Simulation summary

* 2H-AlN, pair made of zirconium substituting for aluminum and zirconium substituting for aluminum, charge -1, spin 1/2, about Cs symmetry, nucleus: Al with 4 N at 1.80 to 1.92 Å, 3.2 Å from the atom with the most spin, mean of 2 alike: HSE (remark: the isotropic part lacks core polarization) aluminum-27 A-tensor principal value closest to zero 20.9 MHz, intermediate-magnitude principal component of A(²⁷Al) 21.0 MHz, ²⁷Al principal hyperfine constant Aii (largest in magnitude) 25.2 MHz
* sapphire (Al2O3), pair made of interstitial oxygen and chlorine substituting for oxygen, charge 0, spin 1/2, about C1 symmetry, nucleus: Al with 4 O at 1.77 to 1.85 Å and 1 Cl at 2.28 Å, 2.93 Å from the atom with the most spin: HSE (remark: this charge is never the stable one; the isotropic part lacks core polarization) aluminum-27 A-tensor principal value closest to zero -13.5 MHz, intermediate-magnitude principal component of A(²⁷Al) -15.9 MHz, ²⁷Al principal hyperfine constant Aii (largest in magnitude) -16.5 MHz